According to r²SCAN+rVV10, Ir2CoS5 (P-1) has a cell volume per atom of 16 Å³/atom.
According to HSE06 hybrid DFT, ScTmS3 (R3c) (remark: 4f levels left out) has a calculated min. direct gap of 3.17 eV.
According to r2SCAN meta-GGA, Fe9Si (P63/mmc) has a total magnetic moment per atom of 2.3 μB per atom.
At the r²SCAN+U level, MnTe6O13 (R-3) shows a maximum local moment m_max of 4.22 μB, a spontaneous magnetization of 0.00 T and a lowest energy among non-FM spin configurations, referenced to FM of -4 meV per magnetic atom.
According to r2SCAN meta-GGA, the (100) FeMn2O3 surface (Ibam) has an E_surf of 0.8 J m⁻².
According to r2SCAN meta-GGA, Be2Mo2TiC4 (R-3m) has a cell volume per atom of 9 Å³/atom.
According to r²SCAN+rVV10, SiSe3 (P21/c) has a cell volume per atom of 27 Å³/atom.
At the r²SCAN+rVV10 level, WTiS4 (P3m1) (NM calculation) shows a density of 5.31 g/cc, a cohesive energy (E_coh) of 5.44 eV per atom and a density of states at the Fermi energy of 0.157 per eV per atom.